r²SCAN predicts that an O atom (bonded to 2 In and 1 Ga; to 3 In and 1 Ga without the defect; 3.96 Å from the defect) at an O vacancy holding one H (charge -1; as H on metal; the missing O was bonded to 3 In and 1 Ga; nearest metals Ga at 1.8 Å, In at 2.2 Å, In at 2.4 Å, In at 2.7 Å and Ga at 2.8 Å) in non-crystalline In-Ga oxide of metal composition In:Ga = 1:2 (remark: not checked against measurements; a learned potential made the glass; metals trap two of the electrons, and in HSE06 such forms are almost never as stable as charge +1; includes a lasting rearrangement of the glass; without the cell's charged background, about 0.2 eV higher per unit of positive charge; with the core hole its sign may differ) has an initial-state O 1s binding-energy shift (relative to its element's mean in the defect-free film) of -0.55 eV and an initial-state O 1s binding-energy shift (relative to the same atom without the defect) of -0.23 eV.

DD-r2SCAN predicts that a Na atom occupying a Ca lattice site (Na_Ca) in CaF2 (calcium fluoride) (space group Fm-3m, #225) (net spin 2 μB at charge +1 and 1 μB at charge 0) (remark: such values missed their lab check) has a relaxation energy (charge +1, from the geometry of charge 0) of 2.56 eV and a relaxation energy (charge 0, from the geometry of charge +1) of 3.82 eV.

r²SCAN predicts that oxygen-vacancy–hydrogen complex near the interface of an amorphous Al2O3 film on amorphous SiO2 (1.2 Å into the amorphous Al2O3 from interface 2) (remark: one site in one model; shallow levels aren't counted; the passivant doesn't stay bonded at the defect; includes a wider rearrangement of the stack) has a stable charge with the Fermi level at the VBM of amorphous Al2O3 of 3 e and a stable charge with the Fermi level at the CBM of amorphous Al2O3 of -1 e.

PBEsol on rescaled r2SCAN geometries gives a free-standing 0.76 nm thick (111) film of CoSi (cobalt monosilicide) (space group P2_13, #198) (12 atomic layers, unlike faces with the top one Co-terminated and cut 0.71 Å above the next Si layer, with 3 H atoms/nm² adsorbed in an ordered layer on the top face) (remark: not checked against measurements) an adsorption energy per H atom (against ½ H2, negative if bound, without zero-point energy) of -0.85 eV.

rev-vdW-DF2 predicts that Al(acac) adsorbed on Al/Cu-terminated η2-CuAl(001) (axes b < c < a) (acac: acetylacetonate) has a net Bader charge on the adsorbate of -1.27 e, a work function change on adsorption (one adsorbate per 1.23 nm²) of -0.33 eV and a highest harmonic wavenumber of the adsorbate of 3060 cm-1.

rev-vdW-DF2//r2SCAN+rVV10 predicts that Cl/InP(110) with 2.7 Cl atoms nm⁻² adsorbed on the originally clean surface (1.47 nm² cell) (remark: a rebuilt layer, which a real surface needn't reach; r2SCAN+rVV10 missed its lab check on level shifts) has a shift of the vacuum level from the unmodified surface (against the potential deep in the slab) of 0.98 eV.

HSE gives Bi on Sn's site in rutile SnO2 (space group P42/mnm) (charge 0, spin 1/2, about D2h symmetry, nucleus: Sn with 6 O at 2.04 to 2.07 Å, 3.76 Å from the atom with the most spin, mean of 4 alike) (remark: the isotropic part lacks core polarization) a principal ¹¹⁹Sn hyperfine value (smallest in size) of -114 MHz, a principal ¹¹⁹Sn hyperfine value (middle in size) of -116 MHz and a principal ¹¹⁹Sn hyperfine value (largest in size) of -123 MHz.

LAK on r2SCAN geometries gives an In atom (bonded to 6 O and 1 H; to 6 O without the defect; 2.09 Å from the defect) at an O vacancy with one H 4.1 Å away (charge -1; as H on metal; the missing O was bonded to 1 In and 3 Zn; the metals nearest to the vacant site are In at 1.4 Å, Zn at 1.8 Å, Zn at 2.1 Å, Zn at 2.7 Å and Zn at 3.3 Å) in non-crystalline In-Zn oxide of metal composition In:Zn = 1:3 (remark: such values missed their lab check, which had only other elements; a learned potential made the glass; it may ionize in a larger cell; metals trap two of the electrons, and in HSE06 such forms are almost never as stable as charge +1) a quadrupole coupling C_Q of ¹¹⁵In of 110 MHz.

RPBE//rev-vdW-DF2 gives the reaction Ru(C6H6)(chd)* → Ru(chd)* + C6H6* on Al/Ru-terminated RuAl(110) (chd: 1,3-cyclohexadiene) (remark: the path may rise further; only an estimate, as no saddle converged; the reactant is unbound in this method, so this means little) an activation barrier from the adsorbed reactant of 1.82 eV.

r²SCAN predicts that an ordered alloy with Fe on 1 of 8 Ti sites in TiN (titanium mononitride) (space group Fm-3m, #225) (neutral Ti7FeN8 cell of symmetry Fm-3m, in tension along [100], other stresses relaxed) has a true tensile stress (at 15% tensile strain) of 32.3 GPa, a true tensile stress (at 17.5% tensile strain) of 32.0 GPa and a true tensile stress (at 20% tensile strain) of 30.9 GPa.

G0W0@ωB97X-D3(BJ)//ωB97X-D3(BJ) predicts that gaseous PtCl2(CO)2 (name: dicarbonyldichloroplatinum) (remark: not checked against measurements) has a binding energy of occupied level 13 (counted from the highest, with levels of like energy grouped) of 21.0 eV, a binding energy of occupied level 14 (counted from the highest, with levels of like energy grouped) of 24.2 eV and a binding energy of occupied level 15 (counted from the highest, with levels of like energy grouped) of 37.0 eV.

ωB97M-V//r2SCAN+rVV10 gives the ligand transfer Cl* + Si(CH3)3(NMe2) → NMe2* + SiCl(CH3)3, which hands NMe2 to a top Mg atom (originally bonded to 5 Cl) on MgCl2(10-14) (1.56 nm² cell) (remark: not checked against measurements; includes a rearrangement after desorption) a desorption energy of the gaseous product of -0.62 eV.

rev-vdW-DF2 on r2SCAN+rVV10 geometries predicts that the reaction Ti-O + HCl → Ti-Cl + H-O of one molecule with one Ti-O bond in a-TiO2 (at one 1.92 Å bond picked for a low transition state, with the attacked Ti bonded to 5 O, and the leaving O to 3 Ti at angles of 101° and 131° to the bond) (remark: barely checked against measurements; a learned potential made the glass; probably about 0.2 eV too low, to judge by coupled cluster on molecules; the search is unsure in glasses with a metal; the attacked bond doesn't fully break) has a transition-state energy (relative to the free gas and the empty glass) of 0.44 eV.

HSE gives the Ga-Y pair (Ga_Al–Y_Al) in sapphire (aluminum oxide) (charge -1, spin 1/2, about C1 symmetry, nucleus: O with 2 Al at 1.74 to 1.83 Å, 1 Ga at 2.04 Å and 1 Y at 2.20 Å, 2.04 Å from the atom with the most spin) (remark: this charge is never the stable one) an isotropic ¹⁷O hyperfine coupling a of -171 MHz, an axial ¹⁷O hyperfine coupling b (A∥ = a + 2b) of -19.4 MHz, a quadrupole coupling eQVzz/h of ¹⁷O of 2.45 MHz, a field-gradient asymmetry η of 0.23, a net spin on the atom (in its Voronoi cell) of 0.131 electrons and a net s spin on the atom (in its PAW sphere) of 0.019 electrons.

r2SCAN-D4//ωB97X-D3(BJ) gives the gas-phase reaction between SiH2I2 and SiCl3 yielding SiH2I and SiCl3I by abstraction a reaction enthalpy at 298 K of 1.0 kJ/mol.

PBEsol on HSE06 geometries predicts that the C-La pair (C_O–La_Zr) in monoclinic zirconium dioxide (charge 0, spin 1/2, on the O site with 4 Zr at a mean 2.21 Å, about C1 symmetry, nucleus: C with 1 O at 1.39 Å, 3 Zr at 2.15 to 2.54 Å and 1 La at 2.57 Å, part of the defect and with the most spin) has an isotropic ¹³C hyperfine coupling a of 27.1 MHz, an axial ¹³C hyperfine coupling b (A∥ = a + 2b) of 47.2 MHz and a net spin on the atom (in its Voronoi cell) of 0.525 electrons.

r2SCAN+rVV10 gives the reaction In-O + H2S → In-SH + H-O of one molecule with one In-O bond in a-InGaZnO4 (at one 2.19 Å bond picked as typical, with the attacked In bonded to 6 O, and the leaving O to 4 In at angles of 108°, 112° and 139° to the bond, at the transition state) (remark: a learned potential made the glass; other bonds change too; the attacked bond doesn't fully break) a Bader charge of the attacked In of 1.95 e, a Bader charge of the leaving O of -1.26 e, a Bader charge of the molecule's S of -0.13 e and a Bader charge of the transferred H of 0.13 e.

DD-PBE0 on HSE06 geometries gives a Sr atom occupying a Ga lattice site (Sr_Ga) in GaN (gallium(III) nitride) (charge +1, spin 1, about Cs symmetry, nucleus: N with 3 Ga at 1.96 to 1.99 Å and 1 Sr at 2.34 Å, with the most spin, mean of 2 alike) an isotropic ¹⁴N hyperfine coupling a of 13.5 MHz, an axial ¹⁴N hyperfine coupling b (A∥ = a + 2b) of 17.7 MHz, a quadrupole coupling eQVzz/h of ¹⁴N of 3.64 MHz and a net spin on the atom (in its Voronoi cell) of 0.747 electrons.

r2SCAN+rVV10 predicts that the band of the scissor of NH2 bonded to Hf and Si (one mode per cell) at the reacting site after the step N-Hf(NH2)(NMe2)2* + NH3 → N-Hf(NH2)2(NMe2)* + HNMe2 (earlier: Hf(NMe2)4 binds at N-H and loses NMe2 as HNMe2, then NH3 replaces the grafted group's NMe2 with NH2, releasing HNMe2) on β-Si3N4(0001) with 6.0 NH2/nm² and 6.0 NH/nm² (1.5 nm² cell) (remark: not checked against measurements; the product may have lower forms) has an infrared intensity (per cell, field normal to the surface) of 3.3 km/mol.

ωB97X-D3(BJ) gives the transition state of the gas-phase protolysis Ti(N(CH3)2)3Cp + CH3OH → Ti(N(CH3)2)2(CH3O)Cp + HN(CH3)2 (singlet path) a magnitude of the imaginary frequency of 634 cm-1 and a total Hirshfeld charge on the first reactant's atoms of 0.07 e.

HSE gives an Ir atom occupying a Si lattice site (Ir_Si) in alpha-quartz silicon dioxide (space group P3_221, #154) (charge -1, spin 1, about C2 symmetry, nucleus: Si with 4 O at 1.60 to 1.62 Å, 3.03 Å from the atom with the most spin, mean of 2 alike) a net spin on the atom (in its Voronoi cell) of 0.002 electrons, a net s spin on the atom (in its PAW sphere) of -0.001 electrons and a net d spin on the atom (in its PAW sphere) of 0.002 electrons.

HSE gives substitutional germanium (Ge_Zn) with additional hydrogen near the a-HfO2/a-InGaZn4O7 heterointerface (1.7 Å into the amorphous InGaZn4O7 from interface 1) (remark: one site in one model) a net spin moment (charge state +3) of 0.00 μB.

DD-PBE0 on r2SCAN geometries gives interstitial Sn in Si-rich a-SiN:H (13 at.% H) (charge +4, Fermi level at mid-gap, mean over cells' lowest sites) (remark: not checked against measurements; the glass is a bond-switching model) a solution energy (against a free Sn atom) of 3.96 eV.

r2SCAN with HSE06 band edges predicts that the K interstitial (K_i) in B4C (boron carbide) (space group Cm, #8) (remark: a lower state may be missing; the carriers may be the host's own; the host's gap may be too narrow) has a transition level above valence band (+1/0) of 2.60 eV and a transition level below conduction band (+1/0) of 1.20 eV.

HSE predicts that the Ge-Zr pair (Ge_Y–Zr_Y) in cubic yttria (space group Ia-3, #206) (charge +1, spin 1/2, on the Y site with 6 O at a mean 2.28 Å and the Y site with 6 O at a mean 2.28 Å, about C1 symmetry, nucleus: O with 1 Ge at 1.84 Å and 3 Y at 2.33 to 2.44 Å, 1.84 Å from the atom with the most spin) (remark: this charge is never the stable one) has a principal ¹⁷O hyperfine value (smallest in size) of -36.0 MHz, a principal ¹⁷O hyperfine value (middle in size) of -36.2 MHz, a principal ¹⁷O hyperfine value (largest in size) of -77.1 MHz and a core-polarization part of the isotropic ¹⁷O hyperfine coupling of 10.4 MHz.

HSE gives Ir on In's site in bixbyite In2O3 (space group Ia-3) (charge +2, spin 1, on the In site with 6 O at a mean 2.18 Å, about Ci symmetry, nucleus: In with 6 O at 2.10 to 2.41 Å, 3.39 Å from the atom with the most spin, mean of 2 alike) (remark: the isotropic part lacks core polarization) a principal ¹¹⁵In hyperfine value (smallest in size) of 31.8 MHz, a principal ¹¹⁵In hyperfine value (middle in size) of 33.4 MHz and a principal ¹¹⁵In hyperfine value (largest in size) of 44.8 MHz.

LAK on r2SCAN geometries gives an In atom (bonded to 5 O; 3.65 Å from the defect) at an O vacancy holding one H (charge +1; as H on metal; the missing O was bonded to 2 In and 2 Zn; nearest metals Zn at 2.0 Å, In at 2.1 Å, Zn at 2.1 Å, In at 2.5 Å and Zn at 2.9 Å) in non-crystalline In-Zn oxide of metal composition In:Zn = 1:2 (remark: such values missed their lab check, which had only other elements; a learned potential made the glass; the sign means little, as η is near 1) a quadrupole coupling C_Q of ¹¹⁵In of -107 MHz.

HSE gives the Pt interstitial (Pt_i) in cubic scandia (with the pure elements as reservoirs) (remark: a lower state may be missing; the guest may have taken a host atom's site; a hybrid suits this metal reservoir poorly; not checked against measurements) a formation energy with Fermi level at valence band top (charge -2) of 14.62 eV.

HSE predicts that vanadium (V, which isn't a vacancy) on Ga's site in beta-Ga2O3 (space group C2/m) (on the Ga site with 6 O neighbours at a mean 2.00 Å, net spin 1 μB at charge +1 and 2 μB at charge 0) (remark: the host also self-traps holes; such values missed their lab check) has an emission width at 0 K (hole capture at charge 0) of 0.57 eV.

transition-state theory on rev-vdW-DF2//r2SCAN+rVV10 predicts that the reaction Ga(CH3)3(g) + H* → Ga(CH3)2* + CH4(g) (exchange with a surface group; the two bonds swap partners) at a surface Ge atom next to Ge on H-saturated Si(001)-(2×1) surface (2.36 nm² cell) (remark: not checked against measurements) has a log10 of the rate constant of crossing the barrier in s⁻¹ (from the adsorbed state, 800 °C) of 8.1 and a log10 of the rate constant of crossing the barrier in s⁻¹ (from the adsorbed state, 1000 °C) of 8.7.

DD-PBE0 on HSE06 geometries gives the S-H pair (S_O–H_i) in monoclinic hafnia (charge 0, spin 1/2, on the O site with 3 Hf at a mean 2.08 Å, about C1 symmetry, nucleus: Hf with 1 H at 1.98 Å, 6 O at 2.05 to 2.39 Å and 1 S at 2.39 Å, 1.98 Å from the atom with the most spin) (remark: this charge is never the stable one) a net spin on the atom (in its Voronoi cell) of 0.106 electrons.

rev-vdW-DF2 gives an ordered monolayer of the amine C6H7N (R-NH2 → RNH2*, R = phenyl) on bare rutile GeO2(110) (4.2 molecules per nm², 3 per cell) (remark: this kind of calculation missed its lab check; sensitive to the slab's thickness; not every molecule is bonded to the surface) a monolayer thickness (from the uncoated surface's top atom to the molecules', not counting H) of 4.5 Å.